r²SCAN gives interstitial O near the interface of SiO2 on the polar faces of Al0.25Ga0.75N (5.1 Å into the Al0.25Ga0.75N from interface 2, the N face, (000-1), of Al0.25Ga0.75N against SiO2, bonded to 2 Al + 2 Ga at charge +2, bonded to 3 Al at charge -2) (remark: one site in one model; a metastable level in HSE06; the same calculation in HSE06 missed its lab check) a trap energy ET − EV for the 0/-1 transition, with respect to the Al0.25Ga0.75N valence band of 2.49 eV.
HSE predicts that a substitutional Mg on the site of a threefold Al with three N neighbours, near an interface of Si3N4 on polar Al0.25Ga0.75N (0.7 Å from interface 1 on the Al0.25Ga0.75N side, metal-face Al0.25Ga0.75N(0001) in contact with Si3N4) (remark: one site in one model; one charge is only metastable; this method missed its lab check) has a trap energy ET − EV for the 0/-1 transition, with respect to the Al0.25Ga0.75N valence band of 4.21 eV and a trap energy ET − EV for the -1/-2 transition, with respect to the Al0.25Ga0.75N valence band of 4.56 eV.